Calculated properties

When Ga₂VO₄ (Imma) is calculated with r2SCAN meta-GGA, the B_0 is 198 GPa.

We ran r2SCAN meta-GGA on Ba10(PO4)6S (P-3) and found that its B_0 is 66 GPa.

When DyPtSn (P-62m) is calculated with r2SCAN meta-GGA, the B_0 is 122 GPa.

We ran r2SCAN meta-GGA on Nb₅Ga (Cmmm) and found that its B_0 is 171 GPa.

When Sc₃Hf₂N₄ (C2/m) is calculated with r2SCAN meta-GGA, the B_0 is 190 GPa.

We ran r2SCAN meta-GGA on Sc2Mg3Ag3 (R3m) and found that its B_0 is 69 GPa.

When ZnMnCr₄S₈ (F-43m) is calculated with r2SCAN meta-GGA, the B_0 is 91 GPa.

When Bi8Te3 (R-3m) is calculated with r2SCAN+rVV10, the B_0 is 35 GPa.

We ran r2SCAN meta-GGA on antiperovskite Sc3InN (Pm-3m) and found that its B_0 is 113 GPa.

When LaAl₃(BO₃)₄ (R32) is calculated with r2SCAN+U, the B_0 is 196 GPa.

We ran GGA-PBEsol on KBaGa (P-3m1) and found that its B_0 is 10 GPa.

We ran r2SCAN meta-GGA on OsGe (P2₁3) and found that its B_0 is 196 GPa.

When Ba₂S₃ (I4₁md) is calculated with r2SCAN meta-GGA, the B_0 is 37 GPa.

When CaGeO3 (R-3) is calculated with r2SCAN meta-GGA, the B_0 is 159 GPa. Measurements on CaGeO3 (perovskite, Pnma) find a bulk modulus of 198 GPa.

When Cd3(AsO4)2 (P21/c) is calculated with r2SCAN+rVV10, the B_0 is 58 GPa.

When Nd2O2(O2) (C2/m) is calculated with r2SCAN meta-GGA, the B_0 is 141 GPa.